Calculated properties

crystal, system, theory, remark, result
an isolated pair of neutral Sr and Zr atoms, "lowest electronic state found, positive if the Zr end is positive", scalar-relativistic r²SCAN, -, dipole moment at a separation of 2.2 Å -2.87 D; dipole moment at a separation of 2.4 Å -1.77 D; dipole moment at a separation of 2.6 Å -0.58 D
gaseous AsMe2Ph, -, PBE0-D3(BJ), -, "molecular dipole moment 0.97 D; energy of the highest-lying occupied molecular orbital -6.70 eV; calculated frontier orbital energy gap 6.14 eV; zero-point correction 433.2 kJ/mol; molar entropy under standard conditions of pressure, 298 K 413 J/(mol K); harmonic ν̃ of the most intense IR band 757 1/cm"
"gaseous InC9H14NO, the monomer of In2(C7H8NO)2(Me)4 (C7H8NO has SMILES CC([O-])c1ccccn1)", "from the crystal with space group P2/c, 2 formula units per primitive cell, hypothetical packing copied from the Ga analogue", rev-vdW-DF2, -, electric dipole moment 5.05 D
"gaseous GaC7H23N2Si2, the monomer of Ga2(hmds)2(Me)2(NH2)2", "from the crystal with space group P21/c, 2 formula units per primitive cell", rev-vdW-DF2, -, electric dipole moment 0.97 D
isolated neutral Sr–Au diatomic system, "lowest electronic state found, positive if the Au end is positive", scalar-relativistic r²SCAN, -, dipole moment at a separation of 0.35 Å -2.32 D; dipole moment at a separation of 0.4 Å -4.46 D; dipole moment at a separation of 0.45 Å -1.47 D; dipole moment at a separation of 0.5 Å -0.41 D; dipole moment at a separation of 0.6 Å -3.81 D; dipole moment at a separation of 0.7 Å -5.13 D
gaseous Ni(CO)3(PF3), -, PBE0-D3(BJ), -, "molecular dipole moment 0.43 D; energy of the highest-lying occupied molecular orbital -7.75 eV; calculated frontier orbital energy gap 6.46 eV; zero-point correction 91.8 kJ/mol; molar entropy under standard conditions of pressure, 298 K 465 J/(mol K); harmonic ν̃ of the most intense IR band 2149 1/cm"
gaseous MgCp, name: (cyclopentadienyl)magnesium, ωB97M-V without VV10//ωB97X-D3(BJ), -, electric dipole moment 0.71 D
gaseous YMeCl2, name: dichloro(methyl)yttrium, ωB97M-V without VV10//ωB97X-D3(BJ), -, electric dipole moment 1.20 D
gaseous As(CF3)Cl2, -, PBE0-D3(BJ), -, "molecular dipole moment 1.52 D; energy of the highest-lying occupied molecular orbital -8.46 eV; calculated frontier orbital energy gap 6.41 eV; zero-point correction 44.5 kJ/mol; molar entropy under standard conditions of pressure, 298 K 385 J/(mol K); harmonic ν̃ of the most intense IR band 1144 1/cm"
gaseous Si(SiCl3)Cl, name: chloro(trichlorosilyl)silicon, ωB97M-V without VV10//ωB97X-D3(BJ), -, electric dipole moment 1.62 D
isolated neutral P–Se diatomic system, "lowest electronic state found, positive if the Se end is positive", scalar-relativistic r²SCAN, -, dipole moment at a separation of 0.5 Å -1.37 D; dipole moment at a separation of 0.6 Å 0.06 D; dipole moment at a separation of 0.7 Å 1.55 D; dipole moment at a separation of 0.8 Å 1.73 D; dipole moment at a separation of 0.9 Å 1.69 D; dipole moment at a separation of 1 Å 1.51 D
gaseous ZrCp2(OH)2, -, PBE0-D3(BJ), -, "molecular dipole moment 1.19 D; energy of the highest-lying occupied molecular orbital -6.66 eV; calculated frontier orbital energy gap 6.34 eV; zero-point correction 512.4 kJ/mol; molar entropy under standard conditions of pressure, 298 K 470 J/(mol K); harmonic ν̃ of the most intense IR band 526 1/cm"
isolated neutral B–Hg diatomic system, "lowest electronic state found, positive if the Hg end is positive", scalar-relativistic r²SCAN, -, dipole moment at a separation of 0.2 Å -0.22 D; dipole moment at a separation of 0.25 Å -0.50 D; dipole moment at a separation of 0.3 Å -0.77 D; dipole moment at a separation of 0.35 Å -0.71 D; dipole moment at a separation of 0.4 Å -0.53 D; dipole moment at a separation of 0.45 Å -0.43 D
gaseous W(PF3), name: (trifluorophosphine)tungsten, ωB97M-V without VV10//ωB97X-D3(BJ), a ground state's spin is unsure, electric dipole moment 4.31 D
gaseous PdI2, name: palladium diiodide, ωB97M-V without VV10//ωB97X-D3(BJ), -, electric dipole moment 2.46 D
gaseous GeMe3(CH2tBu), -, PBE0-D3(BJ), -, "molecular dipole moment 0.10 D; energy of the highest-lying occupied molecular orbital -7.56 eV; calculated frontier orbital energy gap 7.27 eV; zero-point correction 681.9 kJ/mol; molar entropy under standard conditions of pressure, 298 K 494 J/(mol K); harmonic ν̃ of the most intense IR band 839 1/cm"